Calculated properties

Crystal  Symmetry  Method  N(EF) with SOC [per eV per atom]
Am4PuO10  I4/mmm  r2SCAN meta-GGA  0.76
BiCeBa2O6  R-3  r2SCAN meta-GGA  0.42
Sn2Pt4YGd  P-6m2  r2SCAN meta-GGA  0.44
Cu4HfY2Ge4  Immm  r2SCAN meta-GGA  0.25